Calculated properties

| formula | symmetry | method | colour CIELAB (L*) | colour CIELAB (a*) | colour CIELAB (b*) | colour CIELAB (C*) |
|---|---|---|---|---|---|---|
| tetragonal AlAuBaZn2 | I4mm | r²SCAN | 87 | 0.00 | 5 | 5 |
| monoclinic MgNa2O4Rh | P2/m | r²SCAN | 44 | 1 | -3 | 3 |